Simulation summary

* rhombohedral NaNCO in R3m, no. 160, (11-20)-oriented surface, t<sub>film</sub> = 3.5 Å: HSE06@PBE theoretical minimum direct band gap 6.324 eV